First-principles data

compound  method  remark  0 K thermochemical threshold energy [eV]
the gas-phase ion-pair formation e⁻ + PH2(vinyl) → PH2⁻ + C2H3⁺ + e⁻  B2GP-PLYP-D3(BJ)//ωB97X-D3(BJ)  not checked against measurements  10.86
dissociation of an isolated IrH(CO) molecule into Ir(CO) and H⁻ upon capture of a free electron  ωB97M-V//ωB97X-D3(BJ)  not checked against measurements; includes a large, rough spin-orbit shift  1.87